Compound, Space group, Case, Method, Remark, Result
amorphous ternary oxide containing gallium and zinc in a mole ratio of 5 to 1, -, "Ga atom (bonded to 5 O at 1.83 to 1.98 Å), defect-free, melt-quenched sample 4", LAK on r2SCAN geometries, such values missed their lab check; a learned potential made the glass, C_Q(⁷¹Ga) -6.7 MHz
clean Si(001)-(2×1) apart from the reaction site, -, "reaction Ge2H5* → GeH2* + GeH3* (decomposition of an adsorbed fragment; the group's GeH3 moves to a surface Si atom that is bonded to its site, and its Ge atom bonds to a surface Si atom that is bonded to its site) at neighbouring atoms of two dimers in one row (Si-Ge2H5 and Si-H), lateral cell area of 2.36 nm²", transition-state theory on r2SCAN+rVV10, "this method missed its lab check on barriers; a state with two lone dangling bonds may have a lower, spin-polarized form; other bonds change too; the reference surface relaxed to a lower form", lg(k/s⁻¹) at 400 °C 7.2; lg(k/s⁻¹) at 600 °C 8.6; lg(k/s⁻¹) at 800 °C 9.4; lg(k/s⁻¹) at 1000 °C 10.0
isolated slab with 6 metal-atom layers built from bulk P42/nmc Hf₀.₅Zr₀.₅O₂ in the (001) orientation, -, "indices defined for lattice constants 3.6, 3.6, 5.2 Å, hafnium and zirconium occupying alternate planes, double-sided adsorption with 2 HCl per side in a 26 Å² cell", r2SCAN on r2SCAN+rVV10 geometries, not checked against measurements; the bare film is only metastable, "integral adsorption energy per HCl, starting from the uncovered film (negative for exothermic uptake) -1.264 eV"
amorphous In-Zn oxide (In:Zn = 1:3), -, "O atom (bonded to 3 In; 2.75 Å from the defect) at interstitial H (charge +1; as a hydroxyl; nearest metals Zn at 2.3 Å, In at 2.5 Å, In at 2.5 Å, In at 2.7 Å and In at 2.8 Å)", LAK on r2SCAN geometries, such values missed their lab check; a learned potential made the glass, ¹⁷O QCC (C_Q) 4.25 MHz
gas-phase abstraction Rh(EtCp)(CO)2 + O → Rh(cyclo[C(CH2CH2)CHCHCHCH])(CO)2 + OH, -, -, r2SCAN-D4//ωB97X-D3(BJ), the same calculation in ωB97M-V missed its lab check on activation energies; the saddle lies below the separated products, "enthalpy of activation at 298 K (triplet pathway, from separated reactants) -72.7 kJ/mol"
interstitial C near the SiO₂/4H-SiC interfaces on both polar faces, -, "2.1 Å into the amorphous SiO2 from interface 1, the Si face, (0001), of 4H-SiC against SiO2, bonded to 1 O at charge +2, bonded to 1 H + 1 O + 1 Si at charge -1", r2SCAN, one site in one model; one charge is only metastable; the defect moves or rebonds away from this site; the same calculation in HSE06 missed its lab check, defect level (0/-1) above E_V of 4H-SiC 3.08 eV
N₂ on PF₃-precovered Ru(0001) (2.9 PF₃/nm²), -, lateral cell area: 1.02 nm², rev-vdW-DF2, this method missed its lab check on clean surfaces, E_ads (negative if bound) -0.77 eV; adsorption energy penalty vs. the clean surface (positive = weaker binding) -0.03 eV
IrO2, P42/mnm, "interstitial P, under 1 bar each of PH3 and H2, if no compound forms", RPBE on rescaled r2SCAN geometries, not checked against measurements, common logarithm of the equilibrium P-to-host atom ratio in solid solution at 100 °C -28.3; common logarithm of the equilibrium P-to-host atom ratio in solid solution at 400 °C -15.7; common logarithm of the equilibrium P-to-host atom ratio in solid solution at 800 °C -9.7
untwisted (0°) bilayer of CdCl₂ atop HfSe₂ with the stacking sequence AbC AbC, -, "stacking written from the bottom layer up, anion sites capitalized, lattice mismatch fully accommodated by strain", rev-vdW-DF2, not checked against measurements; sensitive to the choice of valence shells, d_int (distance between the layers' facing atomic planes) 3.040 angstrom
zinc-blende GaAs, F-43m, "Ga on As's site next to S on As's site, charge 0, Cs symmetry, atom: the defect's S, with 4 Ga as neighbours", PBEsol at r2SCAN's lattice, -, "Einstein wavenumber ν̃_E in the stiffest direction with the remaining atoms held fixed (supercell of 64 sites, one k-point) 245 cm^-1"
hydrogen interstitial near the heterointerface of an amorphous HfO₂ film on amorphous Al₂O₃, -, "1.0 Å deep in amorphous Al₂O₃ measured from interface 1, site bonded to 1 O for charge +1 and to 1 Al + 1 Hf for charge -1, Fermi level at the VBM of amorphous HfO₂, H₂ molecules as reservoir", HSE06, one site in one model; not checked against measurements, formation energy of the defect with charge q = +1 -3.07 eV; formation energy of the defect with charge q = -1 4.39 eV
amorphous In-Ga-Zn oxide (In:Ga:Zn = 1:4:1), -, "Ga atom (bonded to 5 O at 1.87 to 2.20 Å), defect-free, quenched sample 8", r2SCAN with semicore states, such values missed their lab check; a learned potential made the glass, C_Q(⁷¹Ga) 23.5 MHz
NiSi, Pnma, "Al-N pair (Al on Si's site and N off-centre on a vacant Ni site), MnP type structure, 96-site supercell", r2SCAN, -, Al–N distance in the lowest-energy configuration found 1.90 angstrom
rhombohedral bismuth telluride, R3̄m, Pd interstitial defect, HSE06, a lower state may be missing; a further charge may be stable; this method missed its lab check, only stable charge state 0.00 e
"AlAs(110), otherwise clean", -, "reaction SH* → S* + H* (decomposition of an adsorbed fragment; the group's H moves to a surface As atom that is three or more bonds from its site, and its S atom bonds to a surface Al atom that is two bonds from its site) at two bonded surface atoms (Al-SH and As-H), lateral cell size 1.36 nm²", r2SCAN+rVV10, the saddle covers only part of the step, saddle-point distance R(H···As) of the bond formed in the reaction 2.53 angstrom; saddle-point distance R(S···Al) of the bond formed in the reaction 3.04 angstrom; TS bond length of the scissile S-H bond 1.36 angstrom
orthorhombic Hf₀.₅Zr₀.₅O₂(100)/amorphous SiO₂ stack, -, "O vacancy (charge 0; 3.0 Å into the orthorhombic Hf0.5Zr0.5O2 from the interface; nearest its centre are Hf at 2.1 Å, Zr at 2.1 Å and Zr at 2.3 Å) in a stack", PBEsol on HSE06 geometries, atoms' shifts narrowly missed their lab check; one small model of the interface; the alloy is an ordered stand-in, defect-induced initial-state O 1s core-level shift for one atom 2.6 Å from the defect center 0.09 eV; defect-induced initial-state O 1s core-level shift for one atom 2.7 Å from the defect center 0.06 eV; average initial-state O 1s BE shift due to the defect for 3 atoms 2.8 Å from its center 0.08 eV; defect-induced initial-state O 1s core-level shift for one atom 2.9 Å from the defect center 0.01 eV; average initial-state O 1s BE shift due to the defect for 2 atoms 3.3 Å from its center 0.00 eV; defect-induced initial-state O 1s core-level shift for one atom 3.4 Å from the defect center 0.01 eV